Simulation summary

compound  space group  case  functional  result  experimental value
ordered Sn₀.₇₅Si₀.₂₅O₂  R3̄, No. 148  +1.6% biaxial strain in the (0001) plane  DFT-PBEsol  lowest optical-branch frequency at the BZ center (negative for an imaginary mode) 93.65 1/cm  -
ordered Ge₀.₂₅Si₀.₇₅  P2₁/m, No. 11  -  PET-OMat-S (machine-learned potential)  lowest optical-branch frequency at the BZ center (negative for an imaginary mode) 72.39 1/cm  -
CaCN2  R-3m  -  optB88-vdW  lowest optical-branch frequency at the BZ center (negative for an imaginary mode) 256.2 1/cm  -
ordered Ta₀.₅Nb₀.₅C  P6̄m2, No. 187  +1.6% biaxial strain in the (0001) plane  DFT (r2SCAN)  lowest optical-branch frequency at the BZ center (negative for an imaginary mode) 199.8 1/cm  -
BaCdC₂O₆  R3̄m, No. 166  -  MACE-MPA-0 (machine-learned potential)  lowest optical-branch frequency at the BZ center (negative for an imaginary mode) -106.0 1/cm  -
GaAlAsSb  Pmm2, No. 25  on the lattice of GaAlPSb  DFT-PBE  lowest optical-branch frequency at the BZ center (negative for an imaginary mode) 62.49 1/cm  -
ceria (CeO₂)  Fm3̄m, No. 225  -  DFT-PBE  lowest optical-branch frequency at the BZ center (negative for an imaginary mode) 256.4 1/cm; mean electronic dielectric constant ε∞ 7.957  electronic permittivity = 5.31 (fluorite)
PdAuSn₈  C222, No. 21  -  SevenNet-0 (machine-learned potential)  lowest optical-branch frequency at the BZ center (negative for an imaginary mode) 18.81 1/cm  -
HgZnSSe  P3m1, No. 156  -  MACE-MPA-0 (machine-learned potential)  lowest optical-branch frequency at the BZ center (negative for an imaginary mode) 37.40 1/cm  -
ordered Zn₀.₅Hg₀.₅S  P3m1, No. 156  -  optB88-vdW  lowest optical-branch frequency at the BZ center (negative for an imaginary mode) 28.65 1/cm  -
Bi₃Pb  Cm, No. 8  -  PET-OMat-S (machine-learned potential)  lowest optical-branch frequency at the BZ center (negative for an imaginary mode) 43.57 1/cm  -
BiSbSeTe₂  -  atomically thin sheet, +1% biaxial strain in its plane  PET-OMAD-S (machine-learned potential)  lowest optical-branch frequency at the BZ center (negative for an imaginary mode) 38.44 1/cm  -